Crystal, Symmetry, System, Functional, Remark, Result
SiF2* dissociation to SiF* + F* on Si-terminated PtSi(011) (cell axes ordered b < a < c), -, -, r²SCAN+rVV10//rev-vdW-DF2, the same calculation in rev-vdW-DF2 missed its lab check, activation barrier from the adsorbed reactant 0.71 eV; energy of the transition state relative to the gas-phase reactant -1.59 eV
"C in place of O in the a-Al2O3 stack between TaN(001) electrodes, with an added 4.8 O/nm²", -, "mixed Al/Ta site (2 Al, 1 Ta), 2.1 Å from the electrode's outermost plane at interface 1, 8.0×10¹³ cm⁻²", PBEsol, one site in one model; only its sign was checked against measurements, shift of the electron barrier (positive if the effective work function rises) 0.13 eV
a free-standing (110) film of 2 cation layers cut from non-polar orthorhombic (Pbcn) ZrO2, -, "indexed on a 5.0 × 5.6 × 5.2 Å cell, bare, held to its symmetry", r²SCAN+rVV10, not checked against measurements, energy of the crystal that it was cut from relative to the bulk monoclinic (P21/c) phase 142.5 meV per cation
an O vacancy near the interface of SiO2 on Si3N4, -, "0.4 Å into the amorphous SiO2 from interface 1, at a site bonded to 2 Si", r2SCAN, one site in one model; one charge is only metastable; the same calculation in HSE06 missed its lab check, transition level above valence band of amorphous Si3N4 (+1/0) -0.97 eV
intermediate in the gas-phase ligand metathesis ScBr3 + BH3 → ScHBr2 + BH2Br, -, "singlet spin state, old bonds retained alongside the new", r²SCAN-D4//ωB97X-D3(BJ), not checked against measurements, enthalpy at 298 K relative to the separated reactants -125.3 kJ/mol
amorphous In-Ga-Zn oxide (In:Ga:Zn = 5:1:3), -, "O atom (of a hydroxyl; neighbours Ga at 1.90 Å (which has 4 O), Zn at 1.99 Å (4 O); H at 0.966 Å; 0.97 Å from the defect) at interstitial H (charge +1; as a hydroxyl; nearest metals Ga at 2.4 Å, Zn at 2.5 Å, Zn at 2.6 Å, Zn at 3.1 Å and Ga at 3.2 Å), 1 eV broadening, energy scale calibrated to ZnO's measured peak", r²SCAN with half a core hole, not checked against measurements; a learned potential made the glass; includes a lasting rearrangement of the glass, peak cross-section of the O K-edge absorption (1st of 2 peaks) 1.37 Mb; peak cross-section of the O K-edge absorption (2nd of 2 peaks) 0.55 Mb
bare TiN(100), -, "bis(cyclopentadienyl)ruthenium adsorbed on a full inhibitor layer of pyridine (bound by pyridine → C5H4N* + ½ H2; 4.5 per nm²), 1.78 nm² cell", r²SCAN+rVV10, not checked against measurements, molecular adsorption energy (negative if bound) -0.63 eV
rutile-structured TiO2 with Ti-site Zr substitution (1 in 8 f.u.), -, "(110) layer lattice-matched to MoO2 by in-plane strain, Cm symmetry, axes labeled as in ideal rutile with a no longer than b", PBEsol on r²SCAN+rVV10 geometries, this method missed its lab check; for one orientation of the dopants, optical permittivity along a 6.17; optical permittivity along b 6.17; optical permittivity along c 7.71
amorphous In-Zn mixed oxide with a molar In-to-Zn ratio of 1:1, -, "H atom (neighbours Zn at 1.74 Å (which has 4 O), Zn at 1.76 Å (4 O); nearest O at 2.30 and 2.36 Å) with the most spin in its sphere at interstitial H (charge 0; as H on metal; nearest metals Zn at 1.7 Å, Zn at 1.8 Å, In at 3.0 Å, In at 3.1 Å and Zn at 3.2 Å)", HSE06 on r²SCAN geometries, a learned potential made the glass; the structure isn't a minimum in HSE06; this form is never the stable one in HSE06, net s spin on the atom (in its PAW sphere) 0.210 electrons
aqueous [Ru(NH2OH)2(OH)(H2O)3]²⁺ ion, -, "octahedral, doublet, ligand bound by 2 amine N, protonated at O on N ×2; ligand, in any protonation state: hydroxylamine", B3LYP-D4/C-PCM with no outer waters, -, highest harmonic wavenumber 3801 cm-1
bare Ru(0001), -, "ordered monolayer of the thiol C7H8S (R-SH → RS* + ½ H2, R = benzyl)", r²SCAN+rVV10 on rev-vdW-DF2 geometries, this kind of calculation missed its lab check, "packing density with the lowest energy per molecule (out of 3.17, 3.97 and 4.54) 3.17 molecules/nm²"
the aqueous cleavage of the Si-O bond of Si(CH(CH3)2)(OH)2-OSiH3 (a cluster model of a low-k film or a silane's monolayer) by F⁻, -, "3 further explicit waters, etchant at 1 mol/L, associative path", r²SCAN-D4/SMD//B3LYP-D4, this method missed its lab check, "Gibbs energy of the reactant complex relative to the separated reactants (25 °C) 11.5 kJ/mol; Gibbs energy of the first transition state relative to the separated reactants (Si-F forms, 25 °C) 49.7 kJ/mol; Gibbs energy of the intermediate relative to the separated reactants (adduct, 25 °C) 45.8 kJ/mol; Gibbs energy of the second transition state relative to the separated reactants (Si-O breaks, 25 °C) 63.7 kJ/mol; Gibbs energy of the product complex relative to the separated reactants (25 °C) 22.3 kJ/mol"
titanium aluminum carbide (Ti2AlC), P6_3/mmc, "oxygen trapped by the aluminum vacancy, O coordinated by 3 Ti, vacancy formation energy included, O referenced to O2 gas and removed Al to elemental Al", r²SCAN+rVV10 on rescaled r²SCAN geometries, not checked against measurements, solution energy (without zero-point energy) -1.55 eV; solution energy (with zero-point energy from r2SCAN) -1.52 eV
SiO2/Si(110), -, "Si dangling bond (backed by three Si, a centre of the Pb family) near the interface, 0.7 Å into the Si from interface 2, total charge 0, reaction: Si• + H2O → Si-OH + H", r²SCAN+rVV10 + transition-state theory with a kT/h prefactor, "one path at one site in one model; the bonds that change differ from those named; the released atom ends up bonded, not free; the products have a lower arrangement; not checked against measurements", log10 of the zero-point-corrected reverse rate per second (at 125 °C) 6.6; log10 of the zero-point-corrected reverse rate per second (at 400 °C) 9.4
activated complex in the gas-phase abstraction reaction of SiH3Cl with atomic hydrogen that yields SiH3 and HCl, -, on the doublet surface, ωB97X-D3(BJ), -, magnitude of the imaginary frequency 712 cm-1; Si-H distance (additional bond between the two reactants) 3.85 Å; Si-H Mayer bond order (additional bond between the two reactants) 0.16; total Hirshfeld charge on the first reactant's atoms -0.03 e; net spin population on the first reactant's atoms 0.63
4H-SiC(0001) surface functionalized with one OH at each top-layer Si site, -, "O atom (bonded to C and Hf; accepting an H bond from O; one of 4 alike) of intact adsorbed Hf(OMe)4, adsorption density 1.02 nm⁻²", PBEsol ΔSCF on r²SCAN+rVV10 geometries, not checked against measurements; an idealized termination, core-level O 1s binding-energy shift (relative to O bonded to C and Hf in gaseous Hf(OMe)4) -1.26 eV